Computed values

formula  symmetry  theory  remark  highest magnetic moment on any atom [μ_B]  magnetisation μ$_{0M}$ [T]  abs((N_↑ − N_↓)/(N_↑ + N_↓)) at E$_{F}$ [%]  energetic preference for ferromagnetism over the lowest-lying alternative ordering [meV per magnetic atom]
C15 LaRu$_{2}$  Fd$\bar{3}$m  DFT-r2SCAN  the magnetic order is undecided  0.18  0.06  43  2